CuTlCsCl6 [C2] | r2SCAN+rVV10 | V/N: 31.5 Å³ per atom
HfCsS3 [C2/c] | r2SCAN+rVV10 | electron effective mass for density of states calculations: 3.0 m_e | conduction band effective density of states N_c at 300 K: 1.3e+20 cm⁻³ | energy separation between the two lowest conduction bands: 0.02 eV | effective mass (holes): 9.6 m_e | density-of-states mass m_d* for holes: 8.7 m_e | VB effective density of states at 300 K: 6.4e+20 cm⁻³
LiCm2HO3 [Immm] | r2SCAN | H 1s orbital occupancy per atom: 1.2 | occupied H 1s band centre relative to the VBM: -2.69 eV
GaPt4Sb [P4/mmm] | r2SCAN | plasma frequency ω_p: 6.79 eV | root mean square (RMS) electron velocity on the Fermi surface: 10.5 ×10⁵ m/s | ρλ: 11.7 ×10⁻¹⁶ Ω m² | minimum plasma frequency: 6.08 eV | maximum plasma energy ħω_p: 8.02 eV | resistivity × MFP along the best axis: 8.68 ×10⁻¹⁶ Ω m²
Cs2SnTe4 [Pnma] | HSE06 | computed energy band gap: 1.20 eV
ScTaFe2 [P4/mmm] | r2SCAN | Sc 3d orbital occupancy per atom: 2.0 | normalized first moment of the occupied Sc 3d projected density of states about E_F: -2.12 eV | Ta 5d orbital occupancy per atom: 4.0 | normalized first moment of the occupied Ta 5d projected density of states about E_F: -2.63 eV | Fe 3d orbital occupancy per atom: 7.0 | normalized first moment of the occupied Fe 3d projected density of states about E_F: -1.70 eV
Ba6AsS2I3 [C2/m] | r2SCAN+rVV10 | computed energy band gap: 0.00 eV
Fe3Mo2Si [P6_3/mmc] | r2SCAN | stiffness coefficient c11: 409 GPa | stiffness coefficient c12: 145 GPa | stiffness coefficient c13: 119 GPa | stiffness coefficient c33: 380 GPa | stiffness coefficient c44: 110 GPa